DFT results

Formula	Space group	Case	Theory	E_surf [J m-2]
Cs4Te2Se3S	Pm	(10-1) surface	r2SCAN+rVV10	0.26